Calculated properties

At the ωB97X-D3(BJ) level, gaseous MoO2(OiPr) (name: isopropoxodioxomolybdenum) shows a zero-point vibrational energy of 2.857 eV.

According to ωB97X-D3(BJ), gaseous MnO⁺ (quintet, cation of: manganese monoxide) has a zero-point vibrational energy of 0.041 eV and a harmonic frequency ωe of 662 cm-1.

At the ωB97X-D3(BJ) level, gaseous Co(CO)2(NO) (name: dicarbonyl(nitrosyl)cobalt) shows a zero-point vibrational energy of 0.624 eV, a lowest harmonic vibrational frequency of 61 cm-1 and an ω_max (harmonic) of 2201 cm-1.

At the ωB97X-D3(BJ) level, gaseous Mo(OEt)⁻ (quintet, anion of: ethoxomolybdenum) shows a zero-point vibrational energy of 1.877 eV.